## pair of neutral Rb and Bi atoms in vacuum, lowest-lying state found, classical elastic scattering, repulsive part of the interaction, vs. relative kinetic energy
scalar-relativistic CCSD(T) results
remark: not checked against measurements
diffusion cross-section Q⁽¹⁾ at E = 100 eV: 5.91 Å²
diffusion cross-section Q⁽¹⁾ at E = 300 eV: 3.67 Å²
diffusion cross-section Q⁽¹⁾ at E = 1000 eV: 2.05 Å²
diffusion cross-section Q⁽¹⁾ at E = 3000 eV: 1.12 Å²

## pair of neutral Cs and Pt atoms in vacuum, lowest-lying state found, classical elastic scattering, repulsive part of the interaction, vs. relative kinetic energy
scalar-relativistic Hartree-Fock results
remark: not checked against measurements
diffusion cross-section Q⁽¹⁾ at E = 100 eV: 5.80 Å²
diffusion cross-section Q⁽¹⁾ at E = 300 eV: 3.90 Å²
diffusion cross-section Q⁽¹⁾ at E = 1000 eV: 2.29 Å²
diffusion cross-section Q⁽¹⁾ at E = 3000 eV: 1.28 Å²

## pair of neutral Be and Sb atoms in vacuum, lowest-lying state found, classical elastic scattering, repulsive part of the interaction, vs. relative kinetic energy
scalar-relativistic PBE0 results
remark: not checked against measurements
diffusion cross-section Q⁽¹⁾ at E = 100 eV: 2.52 Å²
diffusion cross-section Q⁽¹⁾ at E = 300 eV: 1.37 Å²
diffusion cross-section Q⁽¹⁾ at E = 1000 eV: 0.603 Å²
diffusion cross-section Q⁽¹⁾ at E = 3000 eV: 0.248 Å²

## pair of neutral As and Cs atoms in vacuum, lowest-lying state found, classical elastic scattering, repulsive part of the interaction, vs. relative kinetic energy
scalar-relativistic Hartree-Fock results
remark: not checked against measurements
diffusion cross-section Q⁽¹⁾ at E = 100 eV: 5.38 Å²
diffusion cross-section Q⁽¹⁾ at E = 300 eV: 3.26 Å²
diffusion cross-section Q⁽¹⁾ at E = 1000 eV: 1.77 Å²
diffusion cross-section Q⁽¹⁾ at E = 3000 eV: 0.921 Å²

## pair of neutral C and Se atoms in vacuum, lowest-lying state found, classical elastic scattering, repulsive part of the interaction, vs. relative kinetic energy
scalar-relativistic r²SCAN results
remark: not checked against measurements
diffusion cross-section Q⁽¹⁾ at E = 100 eV: 2.36 Å²
diffusion cross-section Q⁽¹⁾ at E = 300 eV: 1.31 Å²
diffusion cross-section Q⁽¹⁾ at E = 1000 eV: 0.593 Å²
diffusion cross-section Q⁽¹⁾ at E = 3000 eV: 0.250 Å²

## an isolated pair of neutral Br and Ag atoms, lowest electronic state found, classical scattering by the repulsive part of the potential, by centre-of-mass energy
scalar-relativistic MP2 results
remark: not checked against measurements
diffusion cross-section Q⁽¹⁾ at E = 100 eV: 4.54 Å²
diffusion cross-section Q⁽¹⁾ at E = 300 eV: 2.97 Å²
diffusion cross-section Q⁽¹⁾ at E = 1000 eV: 1.68 Å²
diffusion cross-section Q⁽¹⁾ at E = 3000 eV: 0.875 Å²

## an isolated pair of neutral Sc and Cs atoms, lowest electronic state found, classical scattering by the repulsive part of the potential, by centre-of-mass energy
scalar-relativistic r²SCAN results
remark: not checked against measurements
diffusion cross-section Q⁽¹⁾ at E = 100 eV: 5.06 Å²
diffusion cross-section Q⁽¹⁾ at E = 300 eV: 2.99 Å²
diffusion cross-section Q⁽¹⁾ at E = 1000 eV: 1.49 Å²
diffusion cross-section Q⁽¹⁾ at E = 3000 eV: 0.752 Å²

## pair of neutral K and Ca atoms in vacuum, lowest-lying state found, classical elastic scattering, repulsive part of the interaction, vs. relative kinetic energy
scalar-relativistic Hartree-Fock results
remark: not checked against measurements
diffusion cross-section Q⁽¹⁾ at E = 100 eV: 3.94 Å²
diffusion cross-section Q⁽¹⁾ at E = 300 eV: 2.09 Å²
diffusion cross-section Q⁽¹⁾ at E = 1000 eV: 0.959 Å²
diffusion cross-section Q⁽¹⁾ at E = 3000 eV: 0.418 Å²

## an isolated pair of neutral Rh atoms, lowest electronic state found, classical scattering by the repulsive part of the potential, by centre-of-mass energy
scalar-relativistic CCSD(T) results
remark: not checked against measurements
diffusion cross-section Q⁽¹⁾ at E = 100 eV: 4.56 Å²
diffusion cross-section Q⁽¹⁾ at E = 300 eV: 3.04 Å²

## pair of neutral Cu and Hg atoms in vacuum, lowest-lying state found, classical elastic scattering, repulsive part of the interaction, vs. relative kinetic energy
scalar-relativistic PBE0 results
remark: not checked against measurements
diffusion cross-section Q⁽¹⁾ at E = 100 eV: 4.70 Å²
diffusion cross-section Q⁽¹⁾ at E = 300 eV: 2.99 Å²
diffusion cross-section Q⁽¹⁾ at E = 1000 eV: 1.68 Å²
diffusion cross-section Q⁽¹⁾ at E = 3000 eV: 0.940 Å²

## pair of neutral Mo and La atoms in vacuum, lowest-lying state found, classical elastic scattering, repulsive part of the interaction, vs. relative kinetic energy
scalar-relativistic ωB97M-V results
remark: not checked against measurements
diffusion cross-section Q⁽¹⁾ at E = 100 eV: 5.20 Å²
diffusion cross-section Q⁽¹⁾ at E = 300 eV: 3.46 Å²
diffusion cross-section Q⁽¹⁾ at E = 1000 eV: 1.95 Å²
diffusion cross-section Q⁽¹⁾ at E = 3000 eV: 1.06 Å²

## pair of neutral Te and Hf atoms in vacuum, lowest-lying state found, classical elastic scattering, repulsive part of the interaction, vs. relative kinetic energy
scalar-relativistic MP2 results
remark: not checked against measurements
diffusion cross-section Q⁽¹⁾ at E = 100 eV: 5.69 Å²

## pair of neutral F and Zn atoms in vacuum, lowest-lying state found, classical elastic scattering, repulsive part of the interaction, vs. relative kinetic energy
scalar-relativistic r²SCAN results
remark: not checked against measurements
diffusion cross-section Q⁽¹⁾ at E = 100 eV: 2.43 Å²
diffusion cross-section Q⁽¹⁾ at E = 300 eV: 1.40 Å²
diffusion cross-section Q⁽¹⁾ at E = 1000 eV: 0.665 Å²
diffusion cross-section Q⁽¹⁾ at E = 3000 eV: 0.306 Å²

## pair of neutral Cr and Ag atoms in vacuum, lowest-lying state found, classical elastic scattering, repulsive part of the interaction, vs. relative kinetic energy
scalar-relativistic Hartree-Fock results
remark: not checked against measurements
diffusion cross-section Q⁽¹⁾ at E = 100 eV: 4.21 Å²
diffusion cross-section Q⁽¹⁾ at E = 300 eV: 2.53 Å²
diffusion cross-section Q⁽¹⁾ at E = 1000 eV: 1.39 Å²
diffusion cross-section Q⁽¹⁾ at E = 3000 eV: 0.733 Å²

## an isolated pair of neutral S and V atoms, lowest electronic state found, classical scattering by the repulsive part of the potential, by centre-of-mass energy
scalar-relativistic ωB97M-V results
remark: not checked against measurements
diffusion cross-section Q⁽¹⁾ at E = 100 eV: 3.11 Å²
diffusion cross-section Q⁽¹⁾ at E = 300 eV: 1.87 Å²
diffusion cross-section Q⁽¹⁾ at E = 1000 eV: 0.892 Å²
diffusion cross-section Q⁽¹⁾ at E = 3000 eV: 0.398 Å²

## an isolated pair of neutral Ge and W atoms, lowest electronic state found, classical scattering by the repulsive part of the potential, by centre-of-mass energy
scalar-relativistic ωB97M-V results
remark: not checked against measurements
diffusion cross-section Q⁽¹⁾ at E = 100 eV: 4.59 Å²
diffusion cross-section Q⁽¹⁾ at E = 300 eV: 2.94 Å²
diffusion cross-section Q⁽¹⁾ at E = 1000 eV: 1.67 Å²
diffusion cross-section Q⁽¹⁾ at E = 3000 eV: 0.939 Å²

## pair of neutral W and Tl atoms in vacuum, lowest-lying state found, classical elastic scattering, repulsive part of the interaction, vs. relative kinetic energy
scalar-relativistic PBE0 results
remark: not checked against measurements
diffusion cross-section Q⁽¹⁾ at E = 100 eV: 5.91 Å²
diffusion cross-section Q⁽¹⁾ at E = 300 eV: 3.85 Å²
diffusion cross-section Q⁽¹⁾ at E = 1000 eV: 2.27 Å²
diffusion cross-section Q⁽¹⁾ at E = 3000 eV: 1.33 Å²

## pair of neutral Y and In atoms in vacuum, lowest-lying state found, classical elastic scattering, repulsive part of the interaction, vs. relative kinetic energy
scalar-relativistic MP2 results
remark: not checked against measurements; less sure, as one determinant describes the pair poorly
diffusion cross-section Q⁽¹⁾ at E = 100 eV: 5.25 Å²
diffusion cross-section Q⁽¹⁾ at E = 300 eV: 3.25 Å²
diffusion cross-section Q⁽¹⁾ at E = 1000 eV: 1.83 Å²
diffusion cross-section Q⁽¹⁾ at E = 3000 eV: 0.969 Å²

## isolated neutral Na–Na atom pair, lowest-lying state found, classical elastic scattering, repulsive part of the interaction, vs. relative kinetic energy
scalar-relativistic r²SCAN results
remark: not checked against measurements
diffusion cross-section Q⁽¹⁾ at E = 100 eV: 2.30 Å²
diffusion cross-section Q⁽¹⁾ at E = 300 eV: 1.17 Å²
diffusion cross-section Q⁽¹⁾ at E = 1000 eV: 0.467 Å²
diffusion cross-section Q⁽¹⁾ at E = 3000 eV: 0.186 Å²

## an isolated pair of neutral Y and Hg atoms, lowest electronic state found, classical scattering by the repulsive part of the potential, by centre-of-mass energy
scalar-relativistic ωB97M-V results
remark: not checked against measurements
diffusion cross-section Q⁽¹⁾ at E = 100 eV: 5.44 Å²
diffusion cross-section Q⁽¹⁾ at E = 300 eV: 3.48 Å²
diffusion cross-section Q⁽¹⁾ at E = 1000 eV: 2.01 Å²
diffusion cross-section Q⁽¹⁾ at E = 3000 eV: 1.11 Å²

## an isolated pair of neutral Al atoms, lowest electronic state found, classical scattering by the repulsive part of the potential, by centre-of-mass energy
scalar-relativistic LDA results
remark: not checked against measurements
diffusion cross-section Q⁽¹⁾ at E = 100 eV: 2.55 Å²
diffusion cross-section Q⁽¹⁾ at E = 300 eV: 1.38 Å²
diffusion cross-section Q⁽¹⁾ at E = 1000 eV: 0.603 Å²
diffusion cross-section Q⁽¹⁾ at E = 3000 eV: 0.238 Å²

## pair of neutral Rb and Xe atoms in vacuum, lowest-lying state found, classical elastic scattering, repulsive part of the interaction, vs. relative kinetic energy
scalar-relativistic MP2 results
remark: not checked against measurements
diffusion cross-section Q⁽¹⁾ at E = 100 eV: 6.22 Å²
diffusion cross-section Q⁽¹⁾ at E = 300 eV: 3.62 Å²
diffusion cross-section Q⁽¹⁾ at E = 1000 eV: 1.90 Å²
diffusion cross-section Q⁽¹⁾ at E = 3000 eV: 0.993 Å²

## pair of neutral Hf and W atoms in vacuum, lowest-lying state found, classical elastic scattering, repulsive part of the interaction, vs. relative kinetic energy
scalar-relativistic LDA results
remark: not checked against measurements
diffusion cross-section Q⁽¹⁾ at E = 100 eV: 4.86 Å²
diffusion cross-section Q⁽¹⁾ at E = 300 eV: 3.37 Å²
diffusion cross-section Q⁽¹⁾ at E = 1000 eV: 2.08 Å²
diffusion cross-section Q⁽¹⁾ at E = 3000 eV: 1.24 Å²

## pair of neutral V and Pd atoms in vacuum, lowest-lying state found, classical elastic scattering, repulsive part of the interaction, vs. relative kinetic energy
scalar-relativistic LDA results
remark: not checked against measurements
diffusion cross-section Q⁽¹⁾ at E = 100 eV: 3.74 Å²
diffusion cross-section Q⁽¹⁾ at E = 300 eV: 2.41 Å²
diffusion cross-section Q⁽¹⁾ at E = 1000 eV: 1.36 Å²
diffusion cross-section Q⁽¹⁾ at E = 3000 eV: 0.710 Å²